Simulation summary

TaCl5 + SiCl2 → Ta(SiCl3)Cl4 (insertion, gas phase) was studied in PW6B95-D3(BJ)//ωB97X-D3(BJ) (remark: the same calculation in ωB97M-V missed its lab check on transition metals' reaction enthalpies), where its enthalpy change of the reaction at 298 K equals -116.5 kJ mol⁻¹. Within ωB97M(2)//PBE0-D3(BJ), the gas-phase reaction InMe2(NMe2) → InHMe2 + MeN=CH2 (remark: not checked against measurements) is found to have a reaction enthalpy ΔH_r at T = 298 K of 115.7 kJ mol⁻¹. Within PBE0-D3(BJ), the gas-phase reaction Ta(OtBu)5 + H2S → Ta(OtBu)4(SH) + tBuOH (remark: not checked against measurements) is found to have a reaction enthalpy ΔH_r at T = 298 K of 7.0 kJ mol⁻¹ and an entropy change of the reaction at 298 K and 1 bar of 39 J/(mol K). Within ωB97M(2)//PBE0-D3(BJ), the gas-phase reaction Sb(iBu)3 → SbH(iBu)2 + Me2C=CH2 (remark: not checked against measurements) is found to have a reaction enthalpy ΔH_r at T = 298 K of 94.5 kJ mol⁻¹. Within r2SCAN-D4//ωB97X-D3(BJ), the gas-phase silylation Cu(Me-amd) + SiH4 → Cu(SiH3) + HMe-amd (HMe-amd: N,N'-dimethylacetamidine, Me-amd: N,N'-dimethylacetamidinate) (remark: not checked against measurements) is found to have an enthalpy change of the reaction at 298 K of -19.0 kJ mol⁻¹. the gas-phase addition MoO2Cl2 + NH3 → Mo(NH2O)(OH)Cl2 was studied in PW6B95-D3(BJ)//ωB97X-D3(BJ) (remark: not checked against measurements), where its enthalpy change of the reaction at 298 K equals 182.8 kJ mol⁻¹. Within PW6B95-D3(BJ)//ωB97X-D3(BJ), the vapor-phase ligand metathesis of Al(CH3)3 with AlI3 giving Al(CH3)2I and Al(CH3)I2 (remark: not checked against measurements) is found to have an enthalpy change of the reaction at 298 K of -28.3 kJ mol⁻¹. Within PBE0-D3(BJ), the gas-phase reaction cyclo[CH(SiCl3)CHCHCHCH] → cyclo[C(SiCl2)CHCHCHCH] + HCl (remark: not checked against measurements) is found to have a reaction enthalpy Δ_rH at T = 298 K of 293.5 kJ mol⁻¹ and a Δ_rS(298 K, 1 bar) of 153 J/(mol K). Within CCSD(T)//PBE0-D3(BJ), the gas-phase reaction GaMe2(NiPr2) → GaMe2(NHiPr) + propene (remark: not checked against measurements) is found to have a reaction enthalpy ΔH_r at T = 298 K of 61.6 kJ mol⁻¹. Within ωB97M-V//PBE0-D3(BJ), the gas-phase reaction HfEtCl3 → HfHCl3 + C2H4 (remark: not checked against measurements) is found to have a reaction enthalpy ΔH_r at T = 298 K of 135.9 kJ mol⁻¹, a reaction Gibbs energy, Δ_rG, at T = 298 K and p = 1 bar of 94 kJ mol⁻¹, a reaction Gibbs energy, Δ_rG, at T = 500 K and p = 1 bar of 64 kJ mol⁻¹ and a reaction Gibbs energy, Δ_rG, at T = 700 K and p = 1 bar of 34 kJ mol⁻¹. the abstraction reaction SiF4 + CH3 → SiF3 + CH3F in the gas phase was studied in PBE0-D3(BJ)//ωB97X-D3(BJ), where its enthalpy change of the reaction at 298 K equals 204.2 kJ mol⁻¹. Within PBE0-D3(BJ), the gas-phase reaction RuHF4 → RuF3 + HF (remark: not checked against measurements) is found to have a reaction enthalpy ΔH_r at T = 298 K of -4.5 kJ mol⁻¹ and an entropy change of the reaction at 298 K and 1 bar of 157 J/(mol K).